DFT results

When Ga2FeMn (P4/mmm) is calculated with PET-OMat-S (machine-learned potential), the bulk modulus K is 99 GPa.